GGA-PBEsol predicts that Ge3Sn (P-4m2, no. 115) has an E_f of 0.0 eV per atom.

r²SCAN predicts that Mg3MoN4 (Pmn2_1, no. 31) has an E_f of -1.0 eV per atom.

r²SCAN+rVV10 gives F8OSb2 (C2/c, no. 15) an E_f of -2.3 eV per atom.

HSE06+D3 gives GeAs (C2/m) an E_f of 0.0 eV per atom.

r²SCAN+U predicts that BiNi2O6Sc (R3, no. 146) has an E_f of -1.8 eV per atom.

r²SCAN predicts that Ca2N3Ta (C2/c, no. 15) has an E_f of -1.4 eV per atom.

r²SCAN gives strontium pyrotantalate (Cmc2_1, no. 36) an E_f of -3.3 eV per atom.

HSEsol predicts that In31S16Se32Y (Cm, no. 8) has an E_f of -0.6 eV per atom.

r²SCAN+rVV10 predicts that TbBiCl6 (C2) has an E_f of -1.9 eV per atom.

r²SCAN predicts that BPSi2 (Pna2_1, no. 33) has an E_f of -0.2 eV per atom.

r²SCAN predicts that AgSb2 (C2/c) has an E_f of 0.1 eV per atom.

r²SCAN gives GeSi2Ti5 (Cmcm, no. 63) an E_f of -0.8 eV per atom.

r²SCAN+rVV10 predicts that Ba5Bi5In4 (P4nc, no. 104) has an E_f of -0.9 eV per atom.

r²SCAN gives CaEuIn (Pnma, no. 62) an E_f of -0.5 eV per atom.

r²SCAN+rVV10 gives O3RhY (Pnma, no. 62) an E_f of -2.5 eV per atom.

r²SCAN predicts that C3NbTi2 (Pnma, no. 62) has an E_f of -0.9 eV per atom.

r²SCAN predicts that Mn3SiTa2 (P6_3/mmc, no. 194) has an E_f of -0.3 eV per atom.

r²SCAN gives Ta2TeS3 (P3m1) an E_f of -1.0 eV per atom.

r²SCAN+rVV10 gives Heusler ScNi2Sn (Fm-3m) an E_f of -0.6 eV per atom.

HSEsol gives Cd7Hg16Mg8S32Sn (I-42m, no. 121) an E_f of -0.7 eV per atom.

r²SCAN predicts that Ho2InRh3 (R-3m, no. 166) has an E_f of -0.8 eV per atom.

r²SCAN gives Bi7Cs3Se12 (Cm, no. 8) an E_f of -0.7 eV per atom.

r²SCAN+rVV10 gives GaLaO6Te (P-31c, no. 163) an E_f of -2.3 eV per atom.

r²SCAN predicts that Fe5Ni3 (Cmmm) has an E_f of 0.0 eV per atom.